Calculated properties

CoAg2Al2 (space group R3m) | r²SCAN | electronic density of states near the Fermi level (within about 0.4 eV): 0.380 states/eV per atom | spin polarization near the Fermi level: -16.49 % | largest local magnetic moment (spin contribution): 1.683 μB
Hf3Zr2CN4 (space group R3m, #160), neutral V_{Hf} defect (site 3 of 3), 30-atom host supercell, chemical potentials taken from the elemental phases | SOGGA (remark: doubtful: it includes the strain energy of another functional's geometry) | formation energy E_f: 3.76 eV